Simulation summary

Task: estimate the PET-OMat-S (machine-learned potential) result for Co2Ru3 (space group #139).
Answer: atomic volume 12.7 Å3/atom

Task: estimate the optB88-vdW result for AlPdLa (space group #187).
Answer: atomic volume 23.8 Å3/atom